Compound & Symmetry & Theory & Remark & avg. NN distance at the Au site (2 neighbors) [Å] \\
\hline
Au5K7Sb4O16 & P2 & GGA-PBEsol & - & 2.066 \\
AuInS & R-3m & r²SCAN & doubtful & 2.321 \\
Au3YLa2O6 & C2/m & GGA-PBEsol & - & 1.994 \\
AlAuS2 & P42/m & HSE & doubtful: two programs disagree under PBEsol & 2.309 \\
AuNCO & Pm & rev-vdW-DF2 & - & 2.104 \\
Cd2Au3AsO6 & C2/m & r²SCAN & - & 2.050 \\